Simulation summary

the (21-30)-plane 180° domain wall of wz-Al0.870Sc0.130N (kinked IDB*, kink spacing 2½ cells, migrating by kink motion, single random configuration of 216 sites) was studied in r2SCAN+rVV10, where its mean bond length of Al (inside a domain) equals 1.898 Å, its mean bond length of Sc (inside a domain) equals 2.056 Å, its mean bond length of Al (at the wall) equals 1.894 Å and its mean bond length of Sc (at the wall) equals 2.053 Å. gaseous SiH(OMe)3 (name: trimethoxysilane) was studied in ωB97M-V without VV10//ωB97X-D3(BJ) (remark: not checked against measurements), where its mean static electronic polarizability equals 11.0 Å³. A Hf atom (in F2Hf; bonded to 2 F, and to 3 O of the surface) of reacted HfF4 (split into F2Hf (on O) and 2 × F (on Si)) on dehydrated amorphous SiO2 surface exposing strained silicon atoms and bearing 1.4 free OH groups per square nanometer (adsorbed at a surface density of 0.69 × 10¹⁴ per cm²) was studied in r2SCAN ΔSCF on r2SCAN+rVV10 geometries (remark: its lab check passed, but had no case like this; one small patch, and a learned potential made the glass; the surface is metastable, as it has a lower form; its calibration, in a metal, may not carry over; other products may be lower; less sure for a transition metal in a compound), where its core-level Hf 4f7/2 binding energy (from the vacuum level of the adsorbate-free surface, calibrated to one measured line) equals 23.15 eV. Within ωB97X-D3(BJ), gaseous Ir(CH3)Cl2 is found to have a dipole moment of 1.27 D. The reaction OH* + BuSH → SBu* + H2O (BuSH = butanethiol) on a-InGaZnO4 with an OH site density of 6.9 sites/nm² (1.16 nm² periodic slab, gas held at 10 Pa) was studied in transition-state theory on rev-vdW-DF2//r2SCAN+rVV10 (remark: this method missed its lab check on sticking probabilities; one patch of a glass that a learned potential made; the slab has a lower form), where its log10 of the net rate per site in s⁻¹, ignoring competing reactions (150 °C) equals 4.0, its log10 of the net rate per site in s⁻¹, ignoring competing reactions (250 °C) equals 3.1, its log10 of the net rate per site in s⁻¹, ignoring competing reactions (350 °C) equals 2.5 and its log10 of the net rate per site in s⁻¹, ignoring competing reactions (450 °C) equals 2.1. Within r2SCAN+rVV10, polar orthorhombic (Pca21) ZrO2 with Al on 6.25% of the cation sites and F on 3.12% of the anion sites (stress-free, one quasi-random Zr30Al2O62F2 cell, single domain, axis 1 the long one and 3 along the polarization as counted from fluorite) (remark: not checked against measurements) is found to have an elastic constant C44 of 73 GPa, an elastic constant C55 of 66 GPa and an elastic constant C66 of 107 GPa. Within rev-vdW-DF2, adsorbed CHCCHC on Ru(0001) is found to have a shortest bond from adsorbate C to surface Ru of 2.01 Å, a longest C-C bond length within the adsorbate of 1.45 Å and a longest C-H bond length within the adsorbate of 1.10 Å. gaseous SiMe2Cl⁺ (singlet, cation of: chlorodimethylsilicon) was studied in ωB97X-D3(BJ), where its Hirshfeld charge on the Si atom equals 0.68 e, its Hirshfeld charge on each methyl ligand equals 0.12 e and its Hirshfeld charge on the Cl atom equals 0.07 e. Within HISS, an interstitial H2 molecule in a-InGaZnO of composition In:Ga:Zn = 2:3:1 (mean of sites neighboring voids, ε_F at the CBM, chemical potential set by H2 gas) (remark: a learned potential made the glass; not checked against measurements) is found to have a formation energy (charge 0, where H2 stays whole) of 0.21 eV. Copper incorporated on the hafnium sublattice (Cu_Hf) in baddeleyite-type hafnium oxide (charge -2, spin 1/2, about C1 symmetry, nucleus: Cu with 4 O at 1.91 to 2.11 Å, part of the defect and with the most spin) was studied in PBEsol on HSE06 geometries (remark: not checked against measurements), where its quadrupole coupling eQVzz/h of ⁶³Cu equals 47.3 MHz. A Zn atom (bonded to 4 O at 1.91 to 2.03 Å) (the lower in coupling of 2 such) in In-Ga-Zn oxide (amorphous, 3:1:1 metal atomic ratio) (quenched structure 1, no defects) was studied in r2SCAN with semicore states (remark: such values missed their lab check; a learned potential made the glass), where its quadrupole coupling C_Q of ⁶⁷Zn equals -22.4 MHz. Within ωB97M-V//ωB97X-D3(BJ), the gas-phase EI fragmentation pathway AsOCl3 + e⁻ → AsCl3 + O⁺ + 2e⁻ (remark: not checked against measurements) is found to have a thermochemical threshold energy at 0 K of 16.65 eV.